Calculated properties

PBEsol run on Cd₄TeSe₂S (P4̄2m) finished: E_form = -0.52 eV atom⁻¹
LDA+SOC run on indium metal (In), film, in (111) orientation,, ca. 8 Å thick finished: vacuum work function = 4.14 eV
rSCAN run on aluminium diboride (AlB₂) (P6/mmm), (112̄0)-oriented surface, slab thickness = 7.5 Å (remark: doubtful: it includes the strain energy of another functional's geometry) finished: surface energy γ = 2.16 J m⁻²
PBEsol run on Y₂ScGaAlN₅ (Cm) finished: avg. distance from Y to its 6 NNs = 2.356 Å, avg. distance from Sc to its 6 NNs = 2.262 Å
r2SCAN run on boron nitride (BN), O_{N} in a sheet, substitution level 1/16 finished: lattice constant a = 2.503 Å, vertical distance between the top and bottom atoms = 0.000 Å, mean dopant-site bond length (CN = 3) = 1.497 Å, change in the in-plane area per atom = 0.114 %
PBE run on Sb₆SeTe₈ (P1), v_{Sb}⁰ (site 6 of 6), periodic cell with 30 atoms (remark: doubtful) finished: net spin magnetic moment per cell = 0.339 μ_B, largest single-site spin moment (m_max) = 0.052 μ_B
r2SCAN run on AlBN₂ (Cm) (remark: doubtful: it includes the strain energy of another functional's geometry) finished: E_form = -1.24 eV atom⁻¹
PBEsol run on MoPO₅ (P4/n), P_{Mo}⁰, periodic cell with 28 atoms finished: net spin magnetic moment per cell = 3 μ_B, largest single-site spin moment (m_max) = 0.830 μ_B
LDA run on ScAlGa₆O₁₂ (P1) finished: orientationally averaged effective hole mass (harmonic average) = 4.617 mₑ
LDA run on NiFe(101̄0) slab (R3̄m), slab thickness = 5.7 Å finished: vacuum work function = 4.65 eV
HSEsol run on rutile titania(001) slab (P4₂/mnm), slab thickness = 5.9 Å finished: theoretical lowest direct bandgap = 4.223 eV [observed: bulk TiO2 (rutile, P42/mnm): smallest direct gap = 3.2 eV]
MACE-MPA-0 (machine-learned potential) run on TaNbC2 (R-3m), P substituting for C, 1 in 14 finished: energy of substitution = 0.72 eV
revPBE run on hexagonal pentatitanium trisilicide, Ga_{Si}, substitution level 1/12 (remark: doubtful: it includes the strain energy of another functional's geometry) finished: energy of substitution = 0.91 eV
r2SCAN run on Cs₂MoTlF₆(110) slab (Fm3̄m), slab thickness = 6.8 Å finished: average nearest-neighbor distance ⟨d_NN⟩ = 2.272 Å, film thickness measured between the outermost atomic centers = 5.135 Å, minimum nearest-neighbour distance = 2.010 Å
PBE+U run on MgZnO2 (P-4m2), Ag substituting for Mg, 1 in 8 finished: net spin magnetic moment per cell = 1 μ_B, largest single-site spin moment (m_max) = 0.309 μ_B
PBEsol run on TaNbP₂ (Cm), v_{P}⁰ (site 6 of 6), supercell size: 36 atoms, reference: pure elements finished: formation energy E_f = 4.49 eV
HSE06 run on Ga₃Al₂BAsSb₅ (Cm) (remark: doubtful: it includes the strain energy of another functional's geometry) finished: ΔE_mix vs. P1 Ga₃Al₃AsSb₅ and P1 Ga₃B₃AsSb₅ = 17.00 meV per atom
MACE-MPA-0 (machine-learned potential) run on Hf₂CSn MAX phase, B_{C}, substitution level 1/8 finished: energy of substitution = 1.07 eV
PBE run on silicon dioxide (SiO₂) (Fddd), B_{Si}, substitution level 1/12 finished: net spin magnetic moment per cell = 1 μ_B, largest single-site spin moment (m_max) = 0.263 μ_B
PBEsol run on FeBiI (Pmn2₁) finished: theoretical band-gap energy = 0.00 eV
TPSS run on Mn3Ir2Al3 (P-6m2) (remark: doubtful: the average over energy may be far from the value at the Fermi level itself, and can even change the other way) finished: electron spin polarization in an energy window around E_F = -0.35 %
PBE run on rutile germanium oxide(001) slab, slab thickness = 5.8 Å finished: surface energy γ = 0.90 J m⁻²
PBE run on NaTl, (110) film, about 8 Å thick, with Cd for the outermost Na finished: theoretical band-gap energy = 0.00 eV
PBEsol run on Pt2Sn3 (P63/mmc), Bi substituting for Sn (6-fold site), 5.56% Bi finished: lattice constant a = 4.380 Å, c lattice constant = 12.97 Å, mean dopant-site bond length (CN = 6) = 2.939 Å, change in average atomic volume = 0.776 %
PBEsol run on ScTaGe₂Te₂ (P4mm), Ga_{Ge}, substitution level 1/8 finished: DOS within ~0.4 eV of E_F = 0.317 states/eV per atom
PBE+D3(BJ) run on NaBa3N (P63/mmc), C substituting for N, 1 in 6 (remark: doubtful: it includes the strain energy of another functional's geometry) finished: energy of substitution = 2.72 eV
revPBE+U run on TaVNb₂O₁₀ (Pm) (remark: doubtful: it includes the strain energy of another functional's geometry) finished: ΔE_mix vs. P2/m TaNbO₅ and P2/m VNbO₅ = 1.064 meV per atom
PBE run on nickel trialuminide (NiAl₃) (R3̄m), (112̄0)-oriented surface, slab thickness = 8.6 Å finished: DOS within ~0.2 eV of E_F = 0.457 states/eV per atom
PET-OMat-S (machine-learned potential) run on TaGeSi (P3₂12) finished: E_form = -0.32 eV atom⁻¹
LDA run on Mg₂ZnO₃ (P3̄m1), v_{Mg}⁰ (site 1 of 2), periodic cell with 48 atoms finished: average outward displacement of the defect's nearest neighbors = 0.131 Å, largest displacement magnitude among host-lattice atoms = 0.170 Å
HSE06@PBE run on γ-YDS(010) slab, slab thickness = 10.8 Å finished: E_vac − E_CBM = 1.86 eV
r2SCAN run on CsCl-type rhodium aluminide(110) slab, slab thickness = 12.7 Å finished: surface energy γ = 1.99 J m⁻²